Computed values

With DFT (PBEsol), we obtain for Ca substituting for Y (next to 12 Y) in LaY2 in P-6m2 (25% Ca) a density of states within about 0.4 eV of the Fermi level of 1.676 states/eV per atom.
With DFT-LDA, we obtain for a substitutional I impurity at the Se site (ISe) (next to 1 Pd and 2 Pt) in PtPdSe4 in P2/m (1/16 substitution) a density of states within about 0.4 eV of the Fermi level of 0.388 states/eV per atom.
With DFT-LDA, we obtain for a two-dimensional (2D) nanosheet of TaS2 a density of states within about 0.4 eV of the Fermi level of 0.632 states/eV per atom.
With BLYP, we obtain for BaCaSi4 in C222_1 a density of states within about 0.4 eV of the Fermi level of 0.205 states/eV per atom.
Calculations on a neutral vacancy on the Ti sublattice (VTi) in A15 Ti3Ir (32-site supercell) with r2SCAN meta-GGA yield a density of states within about 0.4 eV of the Fermi level of 1.215 states/eV per atom.
With DFT (PBEsol), we obtain for Si2CGe in R3m a density of states within about 0.4 eV of the Fermi level of 0.211 states/eV per atom.
Calculations on a neutral Fe antisite on the Cu site (FeCu) (10-fold site) in CuFeSe2 in P-42m (32-site supercell) with DFT (PBEsol) yield a density of states within about 0.4 eV of the Fermi level of 0.445 states/eV per atom, a spin polarisation near the Fermi level of -0.61 %, a net spin moment of the cell of 2.865 μB and a largest spin moment on one atom of 2.801 μB.
Calculations on Mg substituting for Al (site 2 of 3) in Ga3Al3N5P in P3m1 (1 in 9) with optB88-vdW (remark: doubtful: the cell isn't fully relaxed) yield a density of states within about 0.4 eV of the Fermi level of 0.038 states/eV per atom.
Calculations on a neutral vacancy on the Si sublattice (VSi) (next to 2 Nb, 4 Pt and 2 Si) in NbPt2Si3 in Pmc2_1 (24-site supercell) with DFT (PBEsol) yield a density of states within about 0.4 eV of the Fermi level of 0.423 states/eV per atom.
With r2SCAN meta-GGA, we obtain for a substitutional W impurity at the Zr site (WZr) in HfZr2TiN4 in P4/mmm (with 25% tungsten) a density of states within about 0.4 eV of the Fermi level of 0.353 states/eV per atom.
With GFN1-xTB (tight binding), we obtain for a substitutional Ga impurity at the Si site (GaSi) (site 4 of 4) in MoSi4C5 in P3m1 (1/16 substitution) a density of states within about 0.4 eV of the Fermi level of 0.249 states/eV per atom.
Calculations on NiPd2Co in P-6m2 with WC yield a density of states within about 0.4 eV of the Fermi level of 1.369 states/eV per atom, a spin polarisation near the Fermi level of -70.15 % and a largest spin moment on one atom of 2.018 μB.
With DFT-LDA, we obtain for Ti3IrSi4 in Pm a density of states within about 0.4 eV of the Fermi level of 0.583 states/eV per atom.
With r2SCAN meta-GGA, we obtain for MoCuAl4 in I4/mmm a density of states within about 0.4 eV of the Fermi level of 0.158 states/eV per atom.
Calculations on As substituting for Sn in Si4Ge3Sn in P3m1 (1 in 4) with DFT-LDA yield a density of states within about 0.4 eV of the Fermi level of 0.146 states/eV per atom.
Calculations on a neutral Au antisite on the Y site (AuY) in B2 YAu in Pm-3m (32-site supercell) with DFT (PBEsol) yield a density of states within about 0.4 eV of the Fermi level of 0.646 states/eV per atom.
With DFT-LDA, we obtain for rutile-type RhO2 a density of states within about 0.4 eV of the Fermi level of 0.570 states/eV per atom.
Calculations on a substitutional C impurity at the B site (CB) (site 3 of 4) in WMoB4 in R3m (with 6.25% carbon) with DFT (PBE) yield a density of states within about 0.4 eV of the Fermi level of 0.302 states/eV per atom.
Calculations on B27 TiSi with DFT (PBEsol) yield a density of states within about 0.4 eV of the Fermi level of 0.423 states/eV per atom.
Calculations on TaTiNb2C2 in P3m1 with DFT (PBE) yield a density of states within about 0.4 eV of the Fermi level of 0.591 states/eV per atom.
Calculations on a neutral Te-on-Hf antisite in HfMoSe3Te in P3m1 (24-atom cell) with SCAN yield a density of states within about 0.4 eV of the Fermi level of 0.285 states/eV per atom.
Calculations on a substitutional Zr impurity at the Th site (ZrTh) in ThRhGa in P-62m (with 11.1% zirconium) with r2SCAN meta-GGA yield a density of states within about 0.4 eV of the Fermi level of 0.625 states/eV per atom.
With r2SCAN meta-GGA, we obtain for a substitutional Sn impurity at the Bi site (SnBi) (site 2 of 3) in PtBi2 in P31m (1/18 substitution) a density of states within about 0.4 eV of the Fermi level of 0.389 states/eV per atom.
With vdW-DF-C09, we obtain for a substitutional Sb impurity at the Bi site (SbBi) in IrInBi in F-43m (1/8 substitution) a density of states within about 0.4 eV of the Fermi level of 0.469 states/eV per atom.
With rev-vdW-DF2, we obtain for a neutral vacancy on the Fe sublattice (VFe) in CdI2-type FeI2 (24-site supercell) a density of states within about 0.4 eV of the Fermi level of 1.087 states/eV per atom, a spin polarisation near the Fermi level of -17.85 %, a net spin moment of the cell of 3.235 μB and a largest spin moment on one atom of 3.412 μB.
With DFT (PBE), we obtain for Co2NiAl3 in P-3m1 a density of states within about 0.4 eV of the Fermi level of 0.510 states/eV per atom, a spin polarisation near the Fermi level of 9.08 %, a largest spin moment on one atom of 0.524 μB, a Drude plasma energy (in the basal plane) of 5.085 eV, a resistivity times mean free path, ρλ (mean over directions) of 11.65 10⁻¹⁶ Ω m² and a resistivity times mean free path, ρλ (in the basal plane) of 11.76 10⁻¹⁶ Ω m².
With PBE+D3(BJ), we obtain for a substitutional As impurity at the S site (AsS) (site 4 of 4) in WMoS2Te2 in Pm (with 25% arsenic) (remark: doubtful: the average over energy may be far from the value at the Fermi level itself, and can even change the other way) a density of states within about 0.4 eV of the Fermi level of 0.355 states/eV per atom.
Calculations on a neutral vacancy on the N sublattice (VN) in MoN in P6_3/mmc (32-site supercell) with DFT-LDA yield a density of states within about 0.4 eV of the Fermi level of 0.446 states/eV per atom.
With DFT (PBEsol), we obtain for Pd2SiGe in Pmc21 a density of states within about 0.4 eV of the Fermi level of 0.268 states/eV per atom and an energy of mixing from PdSi and PdGe in the Pnma structure of 13.18 meV/atom.
Calculations on a substitutional N impurity at the C site (NC) in MgCNi3 in R-3m (1/7 substitution) with r2SCAN meta-GGA (remark: doubtful) yield a density of states within about 0.4 eV of the Fermi level of 0.635 states/eV per atom.
Calculations on a substitutional Te impurity at the Se site (TeSe) in TaSe2 in P6_3/mmc (1/16 substitution) with optB88-vdW (remark: doubtful) yield a density of states within about 0.4 eV of the Fermi level of 0.656 states/eV per atom.
Calculations on rutile RuO2 with r2SCAN meta-GGA yield a density of states within about 0.4 eV of the Fermi level of 0.601 states/eV per atom.